Calculated properties

RuCl(CO)₃* dissociation to Ru(CO)₃* + Cl* on the RuAl(110) surface exposing both Al and Ru was studied in rev-vdW-DF2, where its transition-state Ru–Cl bond length for the bond being broken equals 3.27 Å, its rigid-slab imaginary frequency at the first-order saddle point, given as a positive number equals 77 cm⁻¹, its total net Bader charge of the adsorbed species in the TS geometry equals -1.80 e and its ZPE(TS) − ZPE(reactant state) equals 0.02 eV.